Computed values

CdZn3S2Se2 in Cm, (010) surface, 5.9 Å film; PET-OMat-S (machine-learned potential); surface energy: 0.35 J/m²
NbMnPd14 in P4/mmm, substitutional indium on the palladium site (site 1 of 5), 1 in 28; PBEsol+DMFT; largest lasting moment of a d shell in the paramagnet: 4.071 μB; largest instantaneous moment of a d shell: 4.154 μB
HfNb2Te6 in C2/m; r²SCAN+D3(BJ); lattice constant a: 14.89 Å; lattice constant b: 3.702 Å; lattice constant c: 9.478 Å; density: 7.581 g/cm³; mean distance to the nearest neighbour: 2.767 Å; β of the conventional cell: 108.7 °
Zn4SSe2Te in Amm2, neutral missing zinc atom (next to 2 Se and 2 Te), 32-atom cell, from the pure elements; DFT (r2SCAN); formation energy: 2.59 eV
Rb4In2S5 in P-1, substitutional zinc on the indium site (site 2 of 2), 1 in 8; hybrid DFT (HSE06); calculated widest gap near the Fermi level: 2.057 eV; calculated gap between filled and empty levels: 1.075 eV; net spin moment of the cell: 1 μB; largest spin moment on one atom: 0.420 μB
arsenopyrite-type FeAsTe, (010) slab, 9.1 Å film; EV93; electron affinity: 4.52 eV
Fe4Co3Pd in I4/mmm, (100) surface, 9.6 Å film; hybrid DFT (HSE06) (remark: doubtful: it includes the strain energy of another functional's geometry); surface energy: 2.07 J/m²
Fr2TlRhF6 in Fm-3m, (110) slab, 9.8 Å film; hybrid DFT (HSE06); calculated band gap: 3.47 eV
HfAg3 in P4/nmm; r²SCAN+rVV10+SOC; density of states within about 0.2 eV of the Fermi level: 0.339 states/eV per atom
Y3Ag3Al8 in C2/m, Ge substituting for Al (5-fold site), 1 in 16; DFT (PBEsol); density of states within about 0.4 eV of the Fermi level: 0.380 states/eV per atom
Mg2Rh5ZnB2 in P4/mbm; r²SCAN+SOC; density of states within about 0.4 eV of the Fermi level: 0.317 states/eV per atom
KAgReBr3Cl3 in P1; DFT (PBEsol); mean electron effective mass: 1.38 electron masses